ordered Al0.25Ga0.75P in P-43m, +3% biaxial strain parallel to (001)
functional: GFN1-xTB (tight binding)
remark: without LO-TO splitting
maximum zone-center phonon frequency (no LO-TO splitting): 342 cm-1